Simulation summary

4H-silicon carbide, pair made of a titanium substitutional on silicon and a magnesium substitutional on silicon, on the hexagonal site of Si and the quasi-cubic site of Si, net spin 3 μB at charge +1 and 2 μB at charge 0 | DD-r2SCAN (remark: the spin is unsure; the pair isn't bound at some charges) | (+/0) defect level above the top of the valence band: 0.32 eV | (+/0) defect level below the bottom of the conduction band: 3.19 eV
beta-silicon nitride, pair made of a magnesium substitutional on silicon and a carbon substitutional on silicon, in its lowest form at each charge | DD-r2SCAN (remark: not checked against measurements) | (-/2-) defect level above the top of the valence band: 2.81 eV | shift per unit pressure of the (-1/-2) defect level measured from the valence band edge, E$_T$ − E$_V$: 2 meV/GPa | d(E$_C$ − E$_T$)/dp, -1/-2 level: 12 meV/GPa
1T-HfS2 (P-3m1), Ti on Hf's site | HSE06 (remark: less sure for a partly filled d or f shell; this method missed its lab check) | (0/-) defect level above the top of the valence band: 1.39 eV | (0/-) defect level below the bottom of the conduction band: 0.48 eV
monoclinic HfO2 (P21/c), Ta on Hf's site next to interstitial H, net spin 0 μB at charge +2 and 1 μB at charge +1, in a metastable form at charge +1 | HISS (remark: one charge is never the lowest (negative U); the pair isn't bound at some charges; this method missed its lab check) | (2+/+) defect level above the top of the valence band: 4.87 eV | (2+/+) defect level below the bottom of the conduction band: 1.70 eV
germanium (Ge), pair made of a hydrogen interstitial defect and silicon at a substitutional site, net spin 0 μB at charge +1 and 1 μB at charge 0 | DD-r2SCAN (remark: one charge is never the lowest (negative U)) | (+/0) defect level above the top of the valence band: 0.56 eV | (+/0) defect level below the bottom of the conduction band: 0.14 eV
one Al adatom on unsupported puckered single-layer SnS | dielectric-dependent range-separated hybrid r2SCAN (remark: such values missed their lab check) | (2+/+) defect level above the top of the valence band: 0.72 eV | (2+/+) defect level below the bottom of the conduction band: 2.36 eV | (+2/+1) transition level referenced to vacuum: -4.95 eV | (+/-) defect level above the top of the valence band: 2.03 eV | (+/-) defect level below the bottom of the conduction band: 1.05 eV | (+1/-1) transition level referenced to vacuum: -3.64 eV
cuprite (cuprous oxide), palladium interstitial defect | G₀W₀@r2SCAN + r2SCAN relaxation energies (remark: a lower state may be missing; spin-orbit coupling matters here, and is left out; less sure for a partly filled d or f shell; not converged with the cell's size; not checked against measurements) | (0/-) defect level above the top of the valence band: 1.20 eV
gallium nitride (GaN), pair made of a hydrogen interstitial defect and a phosphorus substitutional on nitrogen, net spin 1 μB at charge 0 and 0 μB at charge -1, in a metastable form at charge -1 | r²SCAN (remark: one charge is never the lowest (negative U); this method missed its lab check) | (0/-) defect level above the top of the valence band: 1.84 eV | (0/-) defect level below the bottom of the conduction band: 0.52 eV
ζ-niobium pentoxide, tungsten interstitial defect | G₀W₀@r2SCAN + r2SCAN relaxation energies (remark: a lower state may be missing; spin-orbit coupling matters here, and is left out; less sure for a partly filled d or f shell; an unsure finite-size correction; the host's gap is unsure; the guest may have taken a host atom's site; not converged with the cell's size; not checked against measurements) | (6+/4+) defect level above the top of the valence band: 2.63 eV
hafnium silicate (HfSiO$_4$) (I4$_1$/amd), pair made of a hydrogen interstitial defect and an aluminum substitutional on silicon, in its lowest form at each charge | HSE06 (remark: not checked against measurements) | (+/0) defect level above the top of the valence band: 0.27 eV | shift per unit pressure of the (+1/0) defect level measured from the valence band edge, E$_T$ − E$_V$: -3 meV/GPa | d(E$_C$ − E$_T$)/dp, +1/0 level: 28 meV/GPa
HfZrO4 (Cmmm), Y on Zr's site | HSE06 (remark: a lower state may be missing; the host's gap may be too narrow; not checked against measurements) | (+/-) defect level above the top of the valence band: 0.40 eV
carbon (C) (Fd$\bar{3}$m), palladium at a substitutional site, in its lowest form at each charge | HSE06 (remark: the spin is unsure) | (0/-) defect level above the top of the valence band: 3.48 eV | shift per unit pressure of the (0/-1) defect level measured from the valence band edge, E$_T$ − E$_V$: 4 meV/GPa | d(E$_C$ − E$_T$)/dp, 0/-1 level: 1 meV/GPa